Simulation summary

GaV3O9 (Cc)
functional: r2SCAN+U+rVV10
mean atomic volume: 14.4 Å³/atom